First-principles data

(21-30)-plane 180° domain wall of wz-Ga0.870Sc0.130N, IDB* wall with one kink per 2.5 unit cells, moving by kink propagation, one random alloy configuration with 216 sites by r2SCAN+rVV10 -> average bond length of Ga in the domain interior 1.951 angstrom, average bond length of Sc in the domain interior 2.064 angstrom, mean bond length of Ga at the wall 1.947 angstrom, mean bond length of Sc at the wall 2.060 angstrom